DFT results

When electron-impact ion-pair formation from gas-phase MoSF4 giving MoSF3⁺ and F⁻ is calculated with r2SCAN-D4//ωB97X-D3(BJ) (remark: not checked against measurements), the thermochemical reaction threshold ΔE(0 K) is 9.82 eV.

We ran GGA-PBEsol on rutile-phase TiO2 containing 1 Ga in place of Ti and 1 Cl in place of O per 8 formula units (energetically preferred among the configurations studied, no residual stress, space group No. 8 (Cm), a ≤ b (ideal rutile host axes), monodomain at 0 K with strain held fixed) (remark: the same calculation in r2SCAN+rVV10 missed its lab check; the cell is polar, so this may be a frozen ferroelectric's response; undoped rutile TiO2 comes out much too soft) and found that its mean zero-frequency dielectric permittivity ε(0) is 85.5, its static relative permittivity along the a axis is 86.9, its static permittivity ε_b is 86.9 and its static dielectric tensor component ε_cc is 82.5.

When electron-impact ion-pair formation from gas-phase BH(PH3) giving B(PH3)⁺ and H⁻ is calculated with CCSD(T)//ωB97X-D3(BJ) (remark: not checked against measurements), the thermochemical reaction threshold ΔE(0 K) is 9.77 eV.

When an aluminum self-interstitial in tetragonal Al3V (vanadium trialuminide) in No. 139 (tetragonal D0_22-ordered, space group I4/mmm (No. 139)) is calculated with RPBE + transition-state theory with r2SCAN vibrations (remark: the same calculation in r2SCAN missed its lab check on diffusion in compounds; a lower path may exist), the base-10 logarithm of the c-axis defect diffusivity in cm²/s at 300 °C is -9.9.

We ran PBE0-D3(BJ)/SMD//B3LYP-D4 on the aqueous cleavage of the B-O bond of B(OH)2-OSi(OH)3 (a cluster model of borosilicate glass) by water (helped by NH4⁺) (3 further explicit waters, etchant at 1 mol/L, associative path) (remark: this method missed its lab check) and found that its Gibbs free energy of the reactant complex relative to the separated reactants at 25 °C is 11.7 kJ/mol, its Gibbs free energy of the first transition state (B-O bond formation) relative to the separated reactants at 25 °C is 45.5 kJ/mol, its G(first intermediate, adduct) − G(separated reactants) at 25 °C is 36.8 kJ/mol, its Gibbs free energy of the second intermediate (adduct) relative to the separated reactants at 25 °C is 47.6 kJ/mol, its ΔG(TS3, B–O cleavage + H transfer) vs. separated reactants at 25 °C is 56.8 kJ/mol and its Gibbs free energy change from the separated reactants to the product complex at 25 °C is 13.6 kJ/mol.

When HexSH adsorbed on amorphous Si2N2O with 1.7 NH2, 3.4 OH and 3.4 NH per nm² (not dissociated, surface concentration 0.85E14 cm-2) is calculated with HSE06-D3//r2SCAN+rVV10 (remark: not checked against measurements; one small patch, and a learned potential made the glass; the surface is metastable, as it has a lower form), the ΔE_ads (negative means binding) is -0.90 eV.

When SiH2I2 adsorbate on a clean TiO2(101) substrate (anatase phase) (not dissociated, surface concentration 0.86E14 cm-2) is calculated with r2SCAN+rVV10 (remark: at best metastable, as a reacted form is lower in r2SCAN+rVV10), the shortest I_ads–Ti_surf bond distance is 3.27 Å, the largest change in iodine-silicon bond length on adsorption is 0.014 Å and the largest change in silicon-hydrogen bond length on adsorption is -0.003 Å.

We ran ωB97M-V//ωB97X-D3(BJ) on gaseous Ru(O2CH)3 (name: tris(formato)ruthenium) and found that its E(cation//cation) − E(cation//neutral) is -0.27 eV and its energy of the optimised anion relative to the vertically formed anion is -0.32 eV.

We ran HSE06 on r2SCAN geometries on an O atom (bonded to 4 In; 3.52 Å from the defect) at interstitial H (charge +1; as a hydroxyl; nearest metals In at 2.5 Å, In at 2.6 Å, In at 2.8 Å, In at 2.9 Å and In at 2.9 Å) in amorphous indium gallium zinc oxide with an atomic ratio of In:Ga:Zn = 10:1:1 (remark: such values missed their lab check; a learned potential made the glass; the structure isn't a minimum in HSE06; includes a lasting rearrangement of the glass) and found that its ¹⁷O C_Q is 3.18 MHz.

We ran optB88-vdW//rev-vdW-DF2 on the reaction SiBr2Cl* → SiBrCl* + Br* on Si-terminated ZrSi2(021) (axes c < a < b) (remark: not checked against measurements) and found that its reaction energy relative to isolated adsorbed species, without coadsorbate interactions is -0.72 eV.

We ran harmonic transition-state theory on optB88-vdW//rev-vdW-DF2 on decomposition of adsorbed SiI(CH3)3 to adsorbed SiI(CH3)2 and adsorbed CH3 on the Cu(111) surface (remark: the same calculation in rev-vdW-DF2 missed its lab check on barriers; an adsorbate has partly split; only an estimate, as no saddle converged) and found that its lg(k_rev/s⁻¹) at 300 °C, site-normalised, unit coverages is 5.2.

When gaseous PF3⁻ (doublet, anion of: phosphorus trifluoride) is calculated with ωB97X-D3(BJ) (remark: the ion is at best metastable), the P partial atomic charge (Hirshfeld) is -0.05 e, the Hirshfeld q_min(F) is -0.36 e, the Hirshfeld charge of the most positive fluorine atom is -0.23 e, the Hirshfeld ρ_s(P) is 0.80 and the Hirshfeld N_α − N_β for each F atom is 0.07.

We ran detailed balance with unit sticking on optB88-vdW//rev-vdW-DF2 on the CO2 adsorbate on Mo(111) (remark: the same calculation in rev-vdW-DF2 missed its lab check on binding energies) and found that its log10 of the desorption rate constant in s⁻¹ at 200 °C is -5.2, its log10 of the desorption rate constant in s⁻¹ at 300 °C is -1.5 and its log10 of the desorption rate constant in s⁻¹ at 400 °C is 1.1.

We ran HSE on the vacancy-nitrogen pair (Vac_Zn–N_O) in wurtzite zinc oxide (charge +1, spin 1, about C1 symmetry, nucleus: O with 4 Zn at 1.93 to 1.99 Å, 3.38 Å from the atom with the most spin) and found that its ¹⁷O hyperfine coupling (A_xx + A_yy + A_zz)/3 is -3.21 MHz, its anisotropic ¹⁷O hyperfine coupling constant b (A∥ = a + 2b) is -1.22 MHz, its ¹⁷O quadrupole coupling constant is -0.67 MHz, its asymmetry parameter η is 0.63, its spin density integrated over the atom's Voronoi cell is 0.013 electrons and its s-orbital spin population in the atom's PAW sphere is 0.001 electrons.

We ran HSE06 on r2SCAN+rVV10 geometries on anatase TiO2 with 4 In for Ti and 4 Ta for Ti in 8 formula units (lowest arrangement found, stress-free, space group P2/c) (remark: not checked against measurements) and found that its theoretical E_gap is 5.32 eV.

When the gas-phase dissociation triaz⁻ → (CH3)2CHNNN + iPr⁻ (parent molecule: the neutral radical of the 1,3-diisopropyltriazenido ligand) is calculated with ωB97M-V//ωB97X-D3(BJ) (remark: not checked against measurements), the D(0 K) is 2.86 eV.

We ran ωB97M-V//ωB97X-D3(BJ) on the gas-phase dissociative electron attachment e⁻ + iBu → CH3CH(CH)CH3⁻ + H (parent molecule: isobutyl radical) (remark: not checked against measurements) and found that its thermochemical reaction threshold ΔE(0 K) is 3.98 eV.

When a V_O + NH complex near the a-HfO2/a-In2O3 interface (depth in a-In2O3 = 2.4 Å, relative to interface 1) is calculated with r²SCAN (remark: one site in one model; a lower structure may be missing; the passivant doesn't stay bonded at the defect; includes a wider rearrangement of the stack; not checked against measurements), the passivation reaction energy (exothermic negative), chemical potentials from N2 and H2 molecules, Fermi level at midgap of amorphous In2O3 is 1.44 eV and the passivation energy by reaction with NH3 and release of H2, negative if exothermic, Fermi level at midgap of amorphous In2O3 is 2.43 eV.

When Al(CH3)2BrCl adsorbed on the Al/Sc-terminated Al3Sc(111) surface is calculated with optB88-vdW//rev-vdW-DF2 (remark: the same calculation in rev-vdW-DF2 missed its lab check), the formation energy referenced to solid Al and gas-phase HBr, CH4, HCl and H2 is -3.12 eV.

We ran r²SCAN on tetragonal (P42/nmc) HfO2 (clamped to the polar phase's (001) plane at -2% biaxial strain, in its own lowest orientation) (remark: the same calculation in r2SCAN+rVV10 missed its lab check) and found that its total energy difference with respect to the Pca2_1 ferroelectric film is 77.1 meV per formula unit.

We ran scalar-relativistic PBE0 on the niobium–mercury neutral-atom pair in isolation (spin-polarized (unrestricted), lowest state found) (remark: unlike r2SCAN's) and found that its N↑ − N↓ at 0.4 Å separation is 3.

When H2SO4-mediated Si–O bond hydrolysis in Si(OSiH3)2(OH)–OSiH3 (SiO2 cluster model) in water (associative alternative to the most favorable pathway found, 1 M etchant as a preformed complex, 3 added explicit waters) is calculated with ωB97M-V/SMD//B3LYP-D4 (remark: this method missed its lab check), the Gibbs free energy barrier at 25 °C (largest rise from the reactants or any preceding minimum) is 78.2 kJ/mol.

We ran LDA on tetragonal (P42/nmc) ZrO2 with Gd on 6.25% of the cation sites, Ga on 6.25% of the cation sites and compensating vacancies on 3.12% of the O sites (stress-free, one quasi-random Zr28Gd2Ga2O62 cell) (remark: not checked against measurements) and found that its minimum pseudocubic lattice parameter is 5.042 Å, its second-longest pseudocubic lattice parameter is 5.077 Å and its longest pseudocubic lattice parameter is 5.077 Å.

When a Ga atom (bonded to 4 O; 3.67 Å from the defect) at an O vacancy holding two H (charge 0; as two H on metals; the missing O was bonded to 2 Ga and 2 Zn; nearest metals Ga at 1.8 Å, Zn at 2.1 Å, Ga at 2.7 Å, Zn at 2.7 Å and Zn at 3.6 Å) in amorphous InGaZnO4 of low density (5.24 g/cm³) is calculated with r²SCAN (remark: not checked against measurements; a learned potential made the glass; includes a lasting rearrangement of the glass; with the core hole its sign may differ), the initial-state Ga 1s core-level binding energy shift relative to the Ga average in the defect-free film is -0.46 eV and the initial-state chemical shift of the Ga 1s XPS binding energy from the same atom's defect-free value is -0.14 eV.